Computed values

Compound, Space group, System, Theory, Remark, Formation energy [eV]
AgAl4Au3La2, No. 115, "neutral Au vacancy defect (VAu) (5-fold site), 30-atom host supercell, chemical potentials taken from the elemental phases", MS-PBEl, doubtful: it includes the strain energy of another functional's geometry, 3.12